{"compound": "Ge(100)-(2×1), with one H on each dimer atom", "system": "band of the torsion of CH3 bonded to N (4 modes per cell) at the reacting site after the step Ge-H* + Hf(NEtMe)4 → Ge-Hf(NEtMe)3* + HNEtMe, 1.3 nm² cell", "method": "PBEsol", "remark": "not checked against measurements; the product may have lower forms", "infrared intensity I⊥ (per cell, field perpendicular to the surface plane) [km/mol]": 6.1}
{"compound": "otherwise clean Si(001)-2×1", "system": "band of the Si-Si stretch of SiH2 bonded to two Si (mixed with the motion of the slab's own bonds; the lower in wavenumber of 2 such; one mode per cell) at the reacting site before the step SiH2* → Si* + H2(g) (bridging the two atoms of one dimer (Si and Si)), 2.4 nm² cell", "method": "PBEsol", "remark": "not checked against measurements; less sure, as it couples to atoms that were held", "infrared intensity I⊥ (per cell, field perpendicular to the surface plane) [km/mol]": 0.0}
{"compound": "hydroxylated bixbyite In2O3(111), with 3.4 bridging OH per nm²", "system": "band of the rock of CH3 bonded to Si (mixed with the antisymmetric Si-C stretch of CH3 bonded to Si; the 2nd highest in wavenumber of 3 such; 2 modes per cell) at the reacting site after the step O-H* + SiMe3(NMe2) → O-SiMe3* + HNMe2, 1.8 nm² cell", "method": "PBEsol", "remark": "not checked against measurements; the product may have lower forms; rough, from few k-points", "total in-plane IR intensity per cell (both components added) [km/mol]": 57}
{"compound": "amorphous SiO2 surface model (OH coverage = 4.1 nm⁻²)", "system": "band of the twist of CH2 bonded to C and Si (mixed with the rock of CH3 bonded to C; the higher in wavenumber of 2 such; one mode per cell) at the reacting site after the step O-H* + Si(nPr)Cl3 → O-Si(nPr)Cl2* + HCl, 1.5 nm² supercell", "method": "rev-vdW-DF2", "remark": "not checked against measurements; one small patch, and a learned potential made the glass; the product may have lower forms", "infrared intensity I⊥ (per cell, field perpendicular to the surface plane) [km/mol]": 0.0}